formula & symmetry & case & theory & remark & result \\
\hline
Ti4TaAl5 & P2/m & (110) surface, 7.7 Å film & r2SCAN+SOC & - & surface energy per unit area 2.20 J m⁻² \\
SrHOBr & P63mc & (11-20) surface, 6.2 Å film & r2SCAN+D3(BJ) & - & VBM depth below vacuum 6.06 eV \\
(010)-oriented Ga2GeO5 surface & Cmcm, #63 & 9.8 Å film & GGA-PBEsol & - & EA 5.64 eV \\
Cu3AgHg2Sn2S4Se4 & P1, #1 & - & GAM & - & formation energy from the elements -0.16 eV atom⁻¹ \\
BaAlSnH & P3m1 & (11-20) surface, 4.6 Å film & HISS & - & calculated band gap 0.85 eV \\
BiInMn2O6 & R3, #146 & substitutional Co on the Mn site (site 1 of 2), 1 in 8 & LDA & doubtful: it includes the strain energy of another functional's geometry & ΔE_sub 1.87 eV \\
CsH2N & P2_1/m, #11 & - & HSE12s & - & calculated band gap 3.30 eV \\
MoIrO6 & P4/mnc, #128 & substitutional Os on the Ir site, 1 in 4 & LDA & doubtful: it includes the strain energy of another functional's geometry & ΔE_sub -2.53 eV \\
Y6AuAg5 & P2/m & (001) surface, 7.6 Å film & BEEF-vdW & - & electron work function 3.46 eV \\
Y4SiAs2Se & I-4m2, #119 & - & r2SCAN-L & - & density of states N(E) averaged over approximately EF ± 0.4 eV 0.182 states/eV per atom \\
Hf2ZrS4Se2 & C2, #5 & two-dimensional crystal, 2 layers & HSE06+D3 & - & EA 4.99 eV \\
Cd7HgSe7Te & P3m1, #156 & substitutional Au on the Cd site (site 1 of 7), 1 in 21 & HSE & doubtful & total spin magnetic moment of the cell 0.000 Bohr magnetons; largest on-site spin moment 0.049 Bohr magnetons \\
CaH2CdO2Cl2 & P3m1, #156 & neutral vacancy on the H sublattice (site 2 of 2), 32-atom cell & r²SCAN & - & total spin magnetic moment of the cell 1 Bohr magnetons; largest on-site spin moment 0.889 Bohr magnetons \\
chalcopyrite zinc silicon diarsenide & - & substitutional Co on the Zn site, 1 in 8 & r²SCAN & - & ΔE_sub 0.97 eV \\
GaSeTe & P1, #1 & - & GGA-PBEsol & - & volume per atom 26.4 A^3/atom \\
Sr2IrPdO6 & P-1 & neutral Li interstitial, 30-atom cell & GGA-PBEsol & - & density of states N(E) averaged over approximately EF ± 0.4 eV 0.418 states/eV per atom; DOS spin polarization near EF -30.22 %; total spin magnetic moment of the cell 7.402 Bohr magnetons; largest on-site spin moment 0.961 Bohr magnetons \\